First-principles data

At the r2SCAN level, interstitial H (H_i) diffusion in hafnium diboride (space group P6/mmm) (highest TS for 2D diffusion in the (001) plane, H coordination: 2 B) shows a H Bader charge of -0.69 e and a volume of the H atom's Bader basin of 3.6 Å³. At the r2SCAN level, a H_i center in nickel disilicide (space group Fm-3m) (H at its preferred site, with 8 Si and 6 Ni in its coordination shell) shows a H Bader charge of -0.45 e and a volume of the H atom's Bader basin of 4.7 Å³. According to r2SCAN, substitutional hydrogen on an oxygen site, H_O, in amorphous indium tin zinc oxide (In:Sn:Zn = 1:1:1) (H sitting 1.73 Å from the Sn it is bonded to, first O neighbour of H at 2.56 Å, defect in the 0 charge state) (remark: a learned potential made the glass) has a H Bader charge of -0.39 e. At the r2SCAN level, an O vacancy capturing one H in amorphous In-Sb-O (In:Sb = 5:1) (In–H–In bridge in charge state 0, bonds of 1.91 and 1.92 Å, min. H···O separation 2.55 Å) (remark: a learned potential made the glass) shows a H Bader charge of -0.41 e. At the r2SCAN level, an O vacancy holding one H in amorphous InGaZnO4 (cooled at 270 K/ps) (charge 0, with H bonded to Ga at 1.66 Å, In at 2.06 Å, and 2.54 Å from the nearest O) (remark: a learned potential made the glass) shows a H Bader charge of -0.39 e.